HSE06 predicts that an O atom (bonded to 2 Si at 1.63 to 1.65 Å with an angle of 136°; 2.8 Å from the defect's centre; 1.9 Å into the amorphous SiO2 from the interface) at a Si dangling bond (backed by three O) with added SH (charge 0; 3.3 Å into the amorphous SiO2 from the interface) in a stack of Si(001)–SiO2 interface (remark: one small model of the interface) has an oxygen partial atomic charge (IAO scheme, ground state) of -0.91 e.
detailed balance with unit sticking on optB88-vdW//rev-vdW-DF2 gives Al(CH3)3 on the mixed aluminum/cobalt-terminated CoAl (110) surface (remark: the same calculation in rev-vdW-DF2 missed its lab check on binding energies; some starts fell apart, so it may be short-lived) a log10 k_des (s⁻¹) at 200 °C of 6.4, a log10 k_des (s⁻¹) at 300 °C of 8.5 and a log10 k_des (s⁻¹) at 400 °C of 9.9.
a collision-limit estimate on r2SCAN-D4//PBE0-D3(BJ) predicts that the gas-phase reaction [Ga(OSiMe3)3]2 → 2 Ga(OSiMe3)3 (remark: not checked against measurements) has a log10 of an upper bound on the high-pressure rate constant in s⁻¹ at 200 °C of -4.4, a log10 of an upper bound on the high-pressure rate constant in s⁻¹ at 300 °C of 0.2 and a log10 of an upper bound on the high-pressure rate constant in s⁻¹ at 400 °C of 3.4.
r2SCAN with HSE06 band edges predicts that a substitutional Si impurity at the O site in tetragonal BaTiO3 (lattice site of multiplicity 1 and Wyckoff letter b, bonded to 2 Ti, bond lengths averaging 2.05 Å) (remark: the perfect host is probably unstable at 0 K; such peaks were too low in GaN) has a PL peak position for radiative hole capture by the +2 charge state of 2.13 eV.
optB88-vdW//rev-vdW-DF2 predicts that the reaction cyclo[CH2CHCHCHCHCHCHCH]* → cyclo[CHCHCHCHCHCHCHCH]* + H* on Cu(111) (remark: not checked against measurements) has a ΔE_rxn (species adsorbed separately) of -0.07 eV.
r2SCAN predicts that an interstitial C atom in monoclinic HfO2 (P2_1/c) (charge +2, atom: O with 1 C at 1.32 Å and 3 Hf at 2.25 to 2.49 Å, 1.3 Å from the defect) has a ground-state Bader charge of O of -1.31 e and a Bader charge difference Δq of O (defective minus pristine crystal) of -0.02 e.
DD-PBE0 on r2SCAN geometries gives an interstitial Tl solute atom in hydrogen-containing amorphous silicon nitride (SiN:H, 20% H) (defect charge +1, E_F at mid-gap, mean over cells (lowest-energy site in each)) (remark: not checked against measurements; the glass is a bond-switching model; the guest binds to a flaw of the glass in some cells) a solution energy with a gas-phase Tl atom as reference of -1.00 eV.
LAK on r2SCAN geometries gives a Ga atom (neighbours O at 1.83, 1.86, 1.86 and 1.89 Å; nearest metal Zn at 2.91 Å; 5.05 Å from the defect) at an O vacancy (charge +1; the missing O was bonded to 4 Zn; nearest metals Zn at 1.8 Å, Zn at 2.3 Å, Zn at 2.5 Å, Zn at 2.7 Å and Zn at 3.1 Å) in a-Ga-Zn-O (cation ratio Ga:Zn = 1:5) (remark: not checked against measurements; a learned potential made the glass; it may ionize in a larger cell; the isotropic part lacks core polarization; this form is never the stable one in HSE06) a ⁶⁹Ga isotropic HFC constant of 83.7 MHz, a smallest-magnitude principal value of the ⁶⁹Ga hyperfine tensor of 80.4 MHz, a ⁶⁹Ga hyperfine tensor eigenvalue of second-largest magnitude of 80.6 MHz and a principal value of A(⁶⁹Ga) with the largest magnitude of 90.1 MHz.